Simulation summary

CrI2 (space group C2/m) by r²SCAN+U+rVV10 -> bulk-to-shear modulus ratio 1.73, longitudinal wave velocity 2.48 km/s, S-wave velocity VS 1.41 km/s, Debye-averaged speed of sound 1.57 km/s, Debye temperature 145 K, κph,min 0.28 W/(m·K)